Calculated properties

compound, case, method, remark, base-10 logarithm of the zero-point-corrected forward rate in s⁻¹ at 125 °C, base-10 logarithm of the zero-point-corrected forward rate in s⁻¹ at 400 °C, "log10 of the backward rate constant in s⁻¹, including ZPE correction, at 125 °C", "log10 of the backward rate constant in s⁻¹, including ZPE correction, at 400 °C"
regular near-interface Si-N bond for nitrided SiO2 on polar-face 4H-SiC, "1.6 Å into the amorphous SiO2 from interface 1, the Si face, (0001), of 4H-SiC against nitrided SiO2, total charge 0, reaction: Si-N + HF → Si-F + H-N", HSE06 + transition-state theory with a kT/h prefactor, one path at one site in one model; may include a change elsewhere in the stack; not checked against measurements, -1.6, 4.6, -1.9, 4.4